DFT results

Q: What does LAK give for hawleyite (cadmium(II) sulfide) (+1% uniaxial strain along [001], other dimensions held)?
A: The energy relative to the unstrained cell is 0.343 meV/atom and the uniaxial stress, positive in tension is 0.686 GPa.

Q: What does PBEsol give for LiCs2Sb (F-43m) (remark: without LO-TO splitting)?
A: The highest zone-center phonon is 159 cm-1.

Task: estimate the MN12-L result for V2ZrN (P4/nmm).
Answer: density of states within about 0.2 eV of the Fermi level 0.825 states/eV per atom

Task: estimate the r2SCAN result for IrW (P4/mmm).
Answer: elastic constant C13 233.6 GPa, elastic constant C33 628.0 GPa, elastic constant C44 244.4 GPa, Poisson's ratio (Hill average) 0.260, longitudinal speed of sound in a polycrystal 5.526 km/s and transverse speed of sound in a polycrystal 3.148 km/s

Task: estimate the PET-OMat-S (machine-learned potential) result for AuLaNaSb (F-43m).
Answer: lowest optical phonon at the zone centre (negative if imaginary) 50.75 cm⁻¹, mean lattice thermal conductivity at 300 K 0.439 W/(m K) and mean lattice thermal conductivity at 300 K with a single isotope of each element 0.439 W/(m K)

Task: estimate the DD-r2SCANH result for strontium metavanadate (C2/m) (at 2 GPa).
Answer: calculated band gap 4.54 eV

Q: What does PET-MAD-S 1.6+D3(BJ) (machine-learned potential) give for SrBi2O4 (C2/m) (-1% uniaxial strain along [001]) (remark: without LO-TO splitting)?
A: The highest zone-center phonon is 679 cm-1.

Q: What does PBEsol give for Ti2Sr2Ba2Te7Se (P1) (at 4 GPa)?
A: The longest distance from Te to its first shell of neighbours is 2.555 Å and the change in volume is -11.82 %.

Q: What does r2SCAN-L give for Au5Rh3Ta4 (Cm)?
A: The formation energy is -0.14 eV/atom.

Q: What does r2SCAN give for GaSc3O (Pm-3m) (on the lattice of Sc3FeO)?
A: The mean distance to the nearest neighbour is 2.356 Å and the mean distance from the Ga site to its 12 nearest neighbours is 3.077 Å.

Task: estimate the r2SCAN result for Ni5Hf (Cmmm) (on the lattice of HfPd5).
Answer: magnetic moment 0.32 μB/atom

Task: estimate the r2SCAN+D3(BJ) result for Sb4Se3 (Pnma).
Answer: volume 32.8 Å³/atom

Q: What does EAM (force field) give for Cu4PdZr (F-43m) (remark: without LO-TO splitting)?
A: The highest zone-center phonon is 376 cm-1.

Q: What does HSE06 give for Ti2CuSb2P (Cm)?
A: The calculated band gap is 0.00 eV.

Task: estimate the MS0 result for ScHfTi2C4 (P2/m).
Answer: formation energy -0.73 eV/atom

Task: estimate the r2SCAN result for tellurium(IV) oxide (Fdd2) (+1.5% shear strain between [100] and [010]).
Answer: energy relative to the unstrained cell 1.226 meV/atom and shear stress 1.655 GPa

Task: estimate the BEEF-vdW result for In3Ag6Nb2Ta (Cmmm).
Answer: formation energy 0.23 eV/atom

Task: estimate the r2SCAN result for Rb2PoCl6 (Fm-3m) (remark: without LO-TO splitting).
Answer: highest zone-center phonon 295 cm-1

Q: What does r2SCAN+D3(BJ) give for BiSbTe2Br2 (Pm)?
A: The lowest optical phonon at the zone centre (negative if imaginary) is 46.80 cm⁻¹.

Q: What does PBEsol give for corundum-type vanadium trioxide (R-3c) (+1.6% uniaxial strain along [0001]) (remark: doubtful; without LO-TO splitting)?
A: The highest zone-center phonon is 623 cm-1.

Q: What does r2SCAN give for cesium hexafluoroiodate(V) (R-3)?
A: The mean electronic relative permittivity is 2.336, the long-wavelength refractive index (mean over directions) is 1.528 and the birefringence (extraordinary less ordinary index) is 0.022.

Task: estimate the rVV10 result for GaIn3Se2S2 (R3m) (remark: doubtful: the gap is so narrow that the bands may be inverted).
Answer: electron effective mass 0.08 m_e

Q: What does MS-B86bl give for AgFr2AsCl6 (Fm-3m)?
A: The hole mass (harmonic mean over directions) is 0.491 m_e.

Q: What does r2SCAN give for Zn2MgSe2Te (P3m1)?
A: The density is 4.699 g/cm³, the mean distance to the nearest neighbour is 2.522 Å, the lattice constant a is 4.166 Å, the lattice constant c is 10.36 Å and the mean distance from the Mg site to its 4 nearest neighbours is 2.660 Å.

Task: estimate the r2SCAN result for In2Zn2MgO6 (R3m) (+2% biaxial strain in the (11-20) plane, other dimensions held).
Answer: lowest optical phonon at the zone centre (negative if imaginary) 57.06 cm⁻¹, mean electronic relative permittivity 4.147 and long-wavelength refractive index (mean over directions) 2.037

Q: What does BLYP give for GaB2NP2 (P3m1)?
A: The calculated smallest direct gap is 1.015 eV.

Q: What does SevenNet-l3i5 (machine-learned potential) give for TiZrHf2N4 (Pmmm) (remark: without LO-TO splitting)?
A: The highest zone-center phonon is 524 cm-1.

Experiment gives AlAu (phase not stated) a band gap of 0 eV (metallic, no gap).
Task: estimate the LDA (VWN) result for AlAu (P4/nmm).
Answer: calculated band gap 0.00 eV

Q: What does MS-B86bl give for Au2CaBa (P4/mmm)?
A: The density of states within about 0.2 eV of the Fermi level is 0.717 states/eV per atom.

When unstrained CdTe (F-43m) is measured, the density is 5.849 g/cm³.
Q: What does r2SCAN give for cinnabar-type CdTe (P3121) (-0.5% uniaxial strain along [1-100])?
A: The lattice constant a is 4.546 Å, the lattice constant c is 10.49 Å, the density is 6.351 g/cm³, the mean distance to the nearest neighbour is 2.868 Å, the shortest distance from Cd to its first shell of neighbours is 2.868 Å and the longest distance from Cd to its first shell of neighbours is 2.873 Å.

Task: estimate the CHGNet 0.3.0 (machine-learned potential) result for Mg2ScSn (P4/mmm).
Answer: volume 22.3 Å³/atom

Q: What does HSE12s give for Al3W4 (I4/mmm)?
A: The calculated band gap is 0.00 eV.